BaS3Sn [P63/mmc, No. 194]
functional: DFT-PBEsol
remark: without LO-TO splitting
top optical phonon: 342 cm⁻¹

BeP2Sc2Te [P-6m2, No. 187], lattice fixed to that of BeSc2P2Se
functional: PET-OMat-S (machine-learned potential)
remark: without LO-TO splitting
top optical phonon: 962 cm⁻¹

Cu2La [P6/mmm, No. 191], at 2 gigapascals
functional: PET-OMat-S (machine-learned potential)
remark: without LO-TO splitting
top optical phonon: 186 cm⁻¹

CdHgSTe [R3m]
functional: MACE-MPA-0 (machine-learned potential)
remark: without LO-TO splitting
top optical phonon: 222 cm⁻¹

NbO5W [I4mm, No. 107]
functional: DFT-PBE
remark: without LO-TO splitting
top optical phonon: 932 cm⁻¹

ordered ZnS0.5Te0.5 [P3m1, No. 156]
functional: revPBE+U
remark: without LO-TO splitting
top optical phonon: 272 cm⁻¹

CaCdGeSe3 [P-6]
functional: DFT-PBE
remark: without LO-TO splitting
top optical phonon: 173 cm⁻¹

Al3AsPSb [Cm, No. 8], lattice fixed to that of Ga3PAsSb
functional: PET-OMat-S (machine-learned potential)
remark: without LO-TO splitting
top optical phonon: 402 cm⁻¹

ordered W0.5Mo0.5S2 [P-6m2, No. 187], uniaxial strain ε = +0.5% along [0001]
functional: r2SCAN+D3(BJ)
remark: without LO-TO splitting
top optical phonon: 474 cm⁻¹

Hf2Si2PCl [P4mm]
functional: PET-OMAD-S (machine-learned potential)
remark: without LO-TO splitting
top optical phonon: 362 cm⁻¹

Al2N4ScY [Pmm2, No. 25]
functional: DFT-PBE
remark: without LO-TO splitting
top optical phonon: 684 cm⁻¹

AsCu2PSn [P4mm, No. 99]
functional: PET-OMat-S (machine-learned potential)
remark: without LO-TO splitting
top optical phonon: 218 cm⁻¹